Computed values

According to rev-vdW-DF2, the reaction Hf(MeCp)(NH3)* → Hf(MeCp)* + NH3* on Hf/N-terminated HfN(100) has a Hf-N distance in the transition state (breaking bond) of 3.58 Å, a magnitude of the transition state's imaginary frequency (rigid slab) of 106 cm-1, a net Bader charge on the adsorbate in the transition state of 0.13 e and a zero-point correction to the forward barrier of -0.04 eV. At the RPBE//rev-vdW-DF2 level, Si2H6 adsorbed on Ru(10-15) precovered with 1.8 acac per nm² (1.69 nm² cell, acac: acetylacetonate) (remark: the same calculation in rev-vdW-DF2 missed its lab check on clean surfaces; an adsorbed state may be short-lived; only a state on top of the layer, and a chemisorbed one may have been missed; it may split as it lands) shows an adsorption energy (negative if bound) of 0.23 eV. At the PBE0-D3(BJ)/SMD//B3LYP-D4 level, Ge–Si bond cleavage in GeH2F-SiH3 (a cluster model of SiGe) by F⁻ in aqueous solution (3 more waters included explicitly, 1 mol dm⁻³ etchant, proceeds directly with no adduct) (remark: this method missed its lab check) shows a Gibbs energy of the reactant complex relative to the separated reactants (25 °C) of 38.0 kJ/mol, a Gibbs energy of the first transition state relative to the separated reactants (Ge-F forms, Ge-O forms and Ge-Si breaks, 25 °C) of 148.7 kJ/mol, a Gibbs energy of the intermediate relative to the separated reactants (with the bond broken and a new group on the center, 25 °C) of 137.8 kJ/mol, a Gibbs energy of the second transition state relative to the separated reactants (H transfer, 25 °C) of 135.8 kJ/mol and a Gibbs energy of the product complex relative to the separated reactants (25 °C) of 7.9 kJ/mol. At the r²SCAN-D4/SMD//B3LYP-D4 level, Hf–N bond scission by H3PO4(aq) in the Hf(OH)3-NHHf(OH)3 cluster model of an oxidized Hf nitride surface (extra explicit waters: 3, etchant: 1 M, path: new group binds to the metal first) (remark: this method missed its lab check; another path, with a much lower barrier, may be taken instead; rough, as its top isn't a saddle; the metal has fewer neighbors than in many solids, so may react far more easily than its film; the metal may hold too few waters; ωB97M-V's barriers on metals are below measured ones; forms with a further bridge, which can be much lower, were left out) shows a Gibbs energy barrier at 25 °C (largest rise from the reactants or any minimum reached first) of 59.1 kJ/mol and a log10 of the Eyring rate per bond in s⁻¹ (25 °C, 1 mol/L of etchant) of 2.4. At the RPBE on r²SCAN+rVV10 geometries level, a shorted MIM capacitor with a wurtzite AlN(0001) dielectric and Pt(111) electrodes (8 cation planes thick, fcc Pt strained to fit the film, abrupt single-domain model, with 1 N removed and 1 O added for each outermost cation at its top interface, polarized toward the top interface) (remark: not checked against measurements; an electrode reconstructed; an electrode reconstructed in the reference capacitor; includes any change in the interface's reconstruction) shows an energy change from the stoichiometric interface (relative to N2 and O2 at 0 K, uncorrected) of -2.39 eV per N replaced. At the r²SCAN-D4//ωB97X-D3(BJ) level, the gas-phase reaction MoCp2 + Si(OH)(CH3)(OSiH3)2 → MoH(OSi(CH3)(OSiH3)2)Cp2 (second reactant: a molecular model of a silanol beside a methyl; surface modeled: a low-k organosilicate) (remark: not checked against measurements) shows an activation enthalpy at 298 K (from separated reactants, triplet path) of 56.9 kJ/mol. At the r²SCAN-D4//ωB97X-D3(BJ) level, the gas-phase dissociative electron attachment e⁻ + Ge(NH2)(dmamp) → Ge(NH2)⁻ + dmamp (dmamp: 1-dimethylamino-2-methyl-2-propoxo) (remark: not checked against measurements) shows a thermochemical threshold energy at 0 K of 3.44 eV. According to r²SCAN+rVV10, the band of the C-O stretch of CO bonded to Ru (the higher in wavenumber of 2 such; one mode per cell) at the reacting site after the step Ru(dmbd)(CO)3 → Ru(dmbd)(CO)2* + CO (dmbd = 2,3-dimethylbutadiene) on NH2/NH-terminated β-Si3N4(0001) (6.0 NH2 nm⁻², 6.0 NH nm⁻²) (cell area 1.5 nm²) (remark: the product may have lower forms) has a mean length of the stretching bonds of 1.160 Å and a Cartesian force constant between the bond's two atoms (along the bond) of 93.3 eV/Å². At the rev-vdW-DF2 level, a bilayer of GaSe-type GaInS2 (S-In-Ga-S from the bottom) on SnSe2 in AbC BaaB stacking (atomic planes listed from the bottom, A/B/C for anions, layers strained to share one in-plane unit cell) (remark: not checked against measurements) shows an electrostatic potential step (vacuum above minus below) of 229.2 mV, an interlayer shear mode of rigid layers of 14.1 cm-1 and an interlayer breathing mode of rigid layers of 26.2 cm-1. At the PBEsol level, diffusion of the Ir vacancy in bulk IrAl (remark: the same calculation in r2SCAN missed its lab check) shows a migration barrier of 4.57 eV. At the r²SCAN with a full core hole level, an O atom (neighbours Ga at 1.84 Å (which has 4 O), Ga at 1.88 Å (5 O), In at 2.17 Å (5 O)) in amorphous In-Ga-Zn-O (In:Ga:Zn = 1:3:2) (quenched structure 7, no defects, broadening of 1 eV, energy axis shifted so the ZnO peak matches experiment) (remark: such values missed their lab check; a learned potential made the glass) shows an onset of the O K-edge absorption (where the cross-section reaches 0.25 Mb) of 532.41 eV, a centroid of the O K-edge absorption (over 528 to 548 eV) of 538.67 eV, a peak energy of the O K-edge absorption (1st of 3 peaks) of 535.2 eV, a peak energy of the O K-edge absorption (2nd of 3 peaks) of 538.5 eV and a peak energy of the O K-edge absorption (3rd of 3 peaks) of 540.8 eV. According to HSE06, a S_As-Ga_As pair in cubic GaAs (charge 0, spin 1/2, about C1 symmetry, nucleus: As with 4 Ga at 2.45 to 2.49 Å, 3.94 Å from the atom with the most spin) (remark: sensitive to the k-mesh; the sign means little, as η is near 1) has a quadrupole coupling eQVzz/h of ⁷⁵As of -19.1 MHz and a field-gradient asymmetry η of 0.91. According to r2SCAN, Y at the bcc Mo Σ11 (332)[1-10] symmetric tilt boundary (one solute per 0.93 nm² of GB, occupying the Mo site that is most compressed) (remark: this method missed its lab check) has a segregation energy from a substitutional site in bulk Mo (negative if bound) of 0.20 eV. According to r²SCAN+rVV10, a surface Si atom (bonded to Cl and 2 Si, and to O of the adsorbate; 1.8 Å below the adsorbate-free surface's top heavy atom) beside reacted H2O2 (split into H2O (with no bond to the surface) and O (on Si)) on Cl-terminated Si(111) (one Cl per top-layer Si atom) (θ = 0.87 nm⁻²) (remark: other products may be lower) has a bond length Si-Cl of 2.05 Å, a shortest bond length Si-Si of 2.32 Å, a longest bond length Si-Si of 2.33 Å and a bond length Si-O (to the adsorbate) of 1.61 Å. According to r²SCAN+rVV10, an O atom (bonded to C, and to Hf of the surface) of intact adsorbed W(CO)6 on fluorinated monoclinic HfO2(-111), with 18.3 F per nm² (coverage 0.76 per nm²) (remark: the surface is metastable, as it has a lower form; a bond of the surface opens) has a bond length O-C of 1.17 Å, a bond length O-Hf (to the surface) of 2.43 Å and a height above the adsorbate-free surface's top heavy atom of 0.2 Å. According to r2SCAN, aluminum at the coherent interface between Rh(111) and Ru(0001) (area per solute 0.75 nm², surface cell ratio 1:1, relative rotation 0°, residual Ru strain -0.6% / -0.6%) (remark: this method missed its lab check; an idealized interface, with no sites tried inside the Ru; the host has moments that may be an artifact; the conductor would break within itself first) has a Rice-Wang change in the work of separation per solute atom (negative if embrittling) (solute on the Rh fracture surface) of -0.33 eV and a change in the work of separation per area (solute on the Rh fracture surface) of -0.07 J/m². At the TASK level, MoCo2B4 (Immm) (remark: not checked against measurements) shows a product ρλ of resistivity and mean free path (constant mean free path, along a) of 13.8 ×10⁻¹⁶ Ω m², a product ρλ of resistivity and mean free path (constant mean free path, along b) of 11.5 ×10⁻¹⁶ Ω m², a product ρλ of resistivity and mean free path (constant mean free path, along c) of 21.7 ×10⁻¹⁶ Ω m² and a product ρλ of resistivity and mean free path (constant mean free path, averaged over directions) of 14.6 ×10⁻¹⁶ Ω m². At the LDA level, Hf0.5Zr0.5O2 (polar orthorhombic, No. 29) doped with Si and Ce on 6.25% and 6.25% of the cation sites respectively (stress-free, Hf14Zr14Si2Ce2O64 SQS supercell, one configuration) (remark: not checked against measurements) shows a mean optical permittivity of 5.38. According to LAK on r²SCAN geometries, an O atom (bonded to 2 In and 1 Ga; 3.57 Å from the defect) at an O vacancy (charge +2; the missing O was bonded to 2 In and 1 Ga; nearest metals Ga at 2.1 Å, In at 2.4 Å, In at 2.4 Å, In at 3.5 Å and Ga at 3.7 Å) in amorphous In-Ga-Zn-O (In:Ga:Zn = 3:2:1) (remark: such values missed their lab check; a learned potential made the glass) has a quadrupole coupling C_Q of ¹⁷O of 2.70 MHz. According to LAK on r²SCAN geometries, an O atom (bonded to 1 Ga and 2 Zn; 3.18 Å from the defect) at an O vacancy holding one H (charge +1; as H on metal; the missing O was bonded to 2 Ga and 1 Zn; nearest metals Ga at 1.8 Å, Zn at 2.1 Å, Ga at 2.7 Å, Ga at 3.6 Å and Ga at 3.6 Å) in a-GaZnO (Ga:Zn = 2:1) (remark: such values missed their lab check; a learned potential made the glass) has a quadrupole coupling C_Q of ¹⁷O of 5.56 MHz. At the HSE06 on r²SCAN geometries level, a recoiling In atom in InP (F-43m) (bonded to 4 P, 144-atom cell at 0 K, kicked about 3° off [111], 3° from pointing at a bonded neighbour, on a line that passes 0.1 Å from the P atom 2.5 Å ahead, one trajectory after a recoil of 11.9 eV) (remark: not checked against measurements) shows an energy stored in the relaxed damage of 7.59 eV. According to rev-vdW-DF2, the band of the symmetric C-H stretch of CH3 bonded to N (6 modes per cell) at the reacting site after the step Ge-H* + Hf(NMe2)4 → Ge-Hf(NMe2)3* + HNMe2 on Ge(111), with one H on each top Ge atom (1.2 nm² cell) (remark: not checked against measurements; the product may have lower forms) has an infrared intensity (per cell, field normal to the surface) of 73 km/mol. According to RPBE on rescaled rev-vdW-DF2 geometries, P in a subsurface interstice of ferromagnetic Ni(100) (1.8 P/nm², most stable site at a depth of 2.15–4.3 Å) (remark: the same calculation in rev-vdW-DF2 missed its lab check on pure metals) has an absorption energy (P taken from gaseous PH3 minus 3/2 H2, negative if exothermic) of 1.21 eV and an energy relative to P on the surface of 3.18 eV. At the r²SCAN ΔSCF on r²SCAN+rVV10 geometries level, an N atom (in C8H24N4Ta; bonded to 2 C and Ta, and to Al of the surface; one of 2 alike) of reacted Ta(NMe2)5 (split into C8H24N4Ta (on Al and N) and C2H6N (on Al)) on bare AlN(10-10) (coverage 0.59 per nm²) (remark: not checked against measurements; other products may be lower) shows a core-level N 1s binding-energy shift (relative to N bonded to 2 C and Ta in gaseous Ta(NMe2)5, a mean over 5 such atoms) of 1.30 eV, an initial-state part of the N 1s shift (relative to N bonded to 2 C and Ta in gaseous Ta(NMe2)5, a mean over 5 such atoms) of 2.16 eV and a final-state (screening) part of the N 1s shift (relative to N bonded to 2 C and Ta in gaseous Ta(NMe2)5, a mean over 5 such atoms) of -0.86 eV. At the r²SCAN+rVV10 level, ZrO2 (polar orthorhombic, No. 29) doped with Sc and V on 3.12% and 3.12% of the cation sites respectively (0 GPa, one Zr30ScVO64 quasirandom supercell, lowest of the unconstrained ferroelectric switching paths found, 32 formula units) (remark: not checked against measurements; its saddle is one of uniform reversal) shows a switching barrier of 22.7 meV per formula unit. At the r²SCAN-D4//ωB97X-D3(BJ) level, the gas-phase oxidative addition Rh(EtCp)(CO) + HI → RhH(EtCp)I(CO) (remark: the same calculation in ωB97M-V missed its lab check on transition metals' reaction enthalpies) shows a reaction enthalpy at 298 K of -230.0 kJ/mol. According to DD-r²SCAN, the Co_Sn defect in rutile SnO2 (total magnetic moment 2 μB for q = +1 and 1 μB for q = 0) (remark: the spin is unsure; such values missed their lab check) has a vertical emission energy if radiative (electron capture at charge +1) of 2.91 eV, a vertical photoionization energy (electron release from charge 0) of 3.99 eV and a vertical photoionization energy (hole release from charge +1) of 1.08 eV. At the r²SCAN+rVV10 level, vacancy-compensated La-doped HfO2 in the antipolar Pbca structure, 12.5% La on cation sites, 3.12% V_O on O sites (Hf28La4O62 SQS supercell, one configuration, matched to the polar phase's (001) plane at +2% biaxial strain, own lowest-energy orientation) shows a volume per cation site of 34.86 Å³ and a mean in-plane stress (positive if tensile) of 5.4 GPa. According to optB86b-vdW, a bilayer of ZrSSe (S-Zr-Se from the bottom) on SnSe2 in AbC AbC stacking (sites lettered from the bottom, anions in capitals, strained to a common lattice) (remark: not checked against measurements) has a valence band maximum relative to the vacuum above of -5.980 eV and a conduction band minimum relative to the vacuum above of -5.451 eV. At the HSE06 on r²SCAN geometries level, an H atom (neighbours Zn at 1.58 Å (which has 3 O); nearest O at 2.69 and 2.85 Å) at an O vacancy holding one H (charge -1; as H on metal; the missing O was bonded to 2 In and 2 Zn; nearest metals Zn at 2.1 Å, In at 2.2 Å, In at 2.3 Å, Zn at 2.8 Å and Zn at 3.0 Å) in a-InZnO (In:Zn = 1:3) (remark: such values missed their lab check, which had only other elements; a learned potential made the glass; it may ionize in a larger cell; metals trap two of the electrons, and in HSE06 such forms are almost never as stable as charge +1) shows a quadrupole coupling C_Q of ²H of 0.065 MHz and a field-gradient asymmetry η of 0.06. According to HSE06, vanadium (V, which isn't a vacancy) on B's site in BN (F-43m) (charge 0, spin 1, about Td symmetry) has a net spin on all the B atoms of 0.13 electrons, a net spin on all the N atoms of 0.08 electrons and a net spin on all the V atoms of 1.79 electrons. At the harmonic transition-state theory on RPBE//rev-vdW-DF2 level, the reaction HI* + O* → OH* + I* on Al/Cu-terminated θ-CuAl2(101) shows a log10 of the forward rate constant in s⁻¹ (200 °C, per site at unit coverages) of 9.8, a log10 of the forward rate constant in s⁻¹ (300 °C, per site at unit coverages) of 10.1, a log10 of the forward rate constant in s⁻¹ (400 °C, per site at unit coverages) of 10.3 and a log10 of the backward rate constant in s⁻¹ (300 °C, per site at unit coverages) of 0.4.